DFT-r2SCAN predicts that SiC (F-43m) (in tension along [100], other stresses relaxed) has a length of the most stretched Si–C bond at 0% tensile strain of 1.886 Å, a length of the most stretched Si–C bond at 1% tensile strain of 1.889 Å, a length of the most stretched Si–C bond at 2.5% tensile strain of 1.895 Å, a length of the most stretched Si–C bond at 5% tensile strain of 1.905 Å, a length of the most stretched Si–C bond at 7.5% tensile strain of 1.916 Å and a length of the most stretched Si–C bond at 10% tensile strain of 1.929 Å.